Computed values

According to r²SCAN+rVV10, the etch step H(g) → H (on the site's own Ge), with the surface's Ge-Ge parted (the first reaction of H• near the Ge-Ge back bond of (*Ge)(*GeF)GeF2; once the site has reacted with 1 F2) on Ge(110) with one F on each top Ge atom (1.36 nm² slab cell) has a zero-point correction to ΔE$_r$, infinitely separated reactants to product of 0.21 eV.

At the r²SCAN+rVV10 level, the reaction CBr4(g) → CBr3* + Br* (dissociative adsorption; CBr3 goes to the Al atom and Br to the N atom) at two bonded surface atoms (bare Al and bare N) on pristine AlN(10$\bar{1}$0) (A$_{cell}$ = 1.23 nm²) (remark: a much lower form of the product may exist) shows a ZPE correction to ΔE$_r$, separated reactants → product of -0.01 eV.

At the r²SCAN+rVV10 level, the etch step (*Ge)(*Si)GeF2 + F2(g) → (*Ge)GeF3 + *SiF (F2 breaking the Ge-Si back bond; once the site has reacted with 1 F2) on F-covered Si$_{0.5}$Ge$_{0.5}$(100) surface (2×1, 1 F on each dimer atom) (at the Ge that loses its 2.40 Å bond, starting from F at 1.72 and 1.78 Å, Si at 2.40 Å and Ge at 2.43 Å, 1.22 nm² surface cell) (remark: a ligand bridges two atoms, which the equation doesn't show; one random arrangement of the alloy; other bonds change too) shows a zero-point term in the energy of reaction, referenced to the separated reactants of 0.05 eV.

According to r²SCAN+rVV10, the etch step (*Si)Si(OH)3 + H2O2(g) → *Si(OH) + Si(OH)4(g) (H2O2 breaking the last Si-Si back bond; once the site has reacted with 2 H2O) on H-terminated Si(110) (one H per surface Si atom) (A$_{cell}$ = 1.25 nm²) (remark: may include the relief of strain in an etched pit) has a change in zero-point energy from isolated reactants to isolated products of 0.02 eV.

At the r²SCAN+rVV10 level, the reaction O-H* + Si2Cl6 → O-Si(SiCl3)Cl2* + HCl (first ligand exchange; SiCl3 = trichlorosilyl) on hydroxylated monoclinic HfO$_2$($\bar{1}$11), with 2.3 terminal OH, 2.3 bridging OH and 2.3 H$_2$O per nm² (A$_{cell}$ = 1.31 nm²) (remark: other bonds change too) shows a zero-point vibrational energy (ZPVE) correction to the energy of reaction, from separated reactants to separated products of -0.12 eV.